DFT results

Y<sub>4</sub>SnTe<sub>2</sub>Se (P2/m, No. 10)
functional: r2SCAN+rVV10
shear modulus: 39.6 GPa
Young's modulus: 99.3 GPa
Poisson ratio: 0.25
density: 5.99 g/cm³
hydrostatic bulk modulus: 67.0 GPa
universal anisotropy index: 1.5